Calculated properties

MoSe2 (R3m, #160), in the MoS2 lattice by DFT (LDA) → computed smallest direct gap 1.427 eV; vs lab value: unstrained MoSe2 (P63/mmc): smallest direct gap = 1.57 eV (300 K, A exciton transition energy, exciton binding not added)
W4S7Se (P3m1, #156), biaxially strained by +2.4% in the (0001) plane, cell otherwise fixed by GFN1-xTB (tight binding) → computed smallest direct gap 1.136 eV
Cd2SeTe (R3m, #160) by DFT-HSE06 → computed smallest direct gap 1.090 eV
CO2 (P4_2/mnm, #136) by DFT-PBE → computed smallest direct gap 1.276 eV